Simulation summary

Within DFT (PBE), In4Ga2PAs5 (Cm) is found to have a mean atomic volume of 27.3 Å³/atom.
Hg3Zn3Se3Te2S (P31m) was studied in Stillinger-Weber (force field), where its mean atomic volume equals 26.7 Å³/atom.